Q: What does r2SCAN+rVV10 give for rhombohedral InLuSe₂ (R3̄m)?
A: The calculated min. direct gap is 1.85 eV.

Q: What does r2SCAN give for tetragonal InPt₅Si(112) (P4/mmm)?
A: The specific surface energy is 1.64 J m-2.